Calculated properties

We ran B3LYP-D4/C-PCM with no outer waters on [Co(C6H5O7)(OH)(H2O)2]²⁻ in aqueous solution (distorted octahedral, quartet, ligand bound by 1 alcohol OH and 2 carboxyl O, protonated at coordinated alcohol O; ligand, in any protonation state: citrate) and found that its shortest bond length from Co to the ligand's carboxyl O is 2.059 Å, its longest bond length from Co to the ligand's carboxyl O is 2.080 Å, its bond length from Co to the ligand's alcohol OH is 2.153 Å, its bond length from Co to hydroxide is 1.977 Å, its shortest bond length from Co to water is 2.175 Å and its longest bond length from Co to water is 2.411 Å.